AlF3 bulk [R-3c], etch reaction AlF3(s) + HCOOH(g) → AlF2(HCOO)(g) + HF(g) by HSE06-D3(BJ)//r2SCAN+rVV10 (remark: only r2SCAN+rVV10 has a lab check's verdict) => ΔE_rxn per atom removed (overall reaction) 2.79 eV
(0001) surface of fluorinated α-Al2O3, 15.3 F atoms/nm², reaction Al* + 3 F* + 2 pyridine(g) → Al vacancy + AlF3(py)2(g) (py = pyridine) at a top Al atom (originally bonded to 3 O and 3 F), A = 1.37 nm² per surface cell by rev-vdW-DF2//r2SCAN+rVV10 (remark: not checked against measurements) => ΔE_rxn per atom removed (overall reaction) 1.41 eV
NiCl2 (10-14) surface, reaction Ni* + 2 Cl* + iPrOH(g) → Ni vacancy + NiCl(OiPr)(g) + HCl(g) at a top Ni atom (originally bonded to 5 Cl), A = 1.44 nm² per surface cell by r2SCAN+rVV10 (remark: this method missed its lab check on which materials etch) => ΔE_rxn per atom removed (overall reaction) 3.99 eV
HfF4 bulk [C2/c], etch reaction HfF4(s) + 3 CH3COOH(g) → HfF(CH3COO)3(g) + 3 HF(g) by RPBE//r2SCAN+rVV10 (remark: only r2SCAN+rVV10 has a lab check's verdict) => ΔE_rxn per atom removed (overall reaction) 1.42 eV